Simulation summary

| Compound | Symmetry | Case | Functional | Remark | Minimum swap energy ΔE_swap over pairs of unlike atoms [eV] |
|---|---|---|---|---|---|
| full-Heusler Co2HfSi | - | elements: metals | DFT-r2SCAN | - | 2.77 |
| NbPtAl | Cmcm | - | DFT-r2SCAN | - | 0.30 |
| RbMgBi | P4/nmm | elements: metals | r²SCAN+rVV10 | - | 3.23 |
| Y7As3Se6 | P-31m | elements: metals | DFT-r2SCAN | another defect is cheaper | 11.18 |
| MgNi2 | Fd-3m | elements: metals | DFT-r2SCAN | - | 1.79 |
| B2 iron rhodium | - | elements: metals | DFT-r2SCAN | - | 0.82 |
| LiSrAs | P63/mmc | elements: metals | DFT-r2SCAN | - | 1.74 |
| Zr3Ta3N | Fd-3m | - | DFT-r2SCAN | - | 1.09 |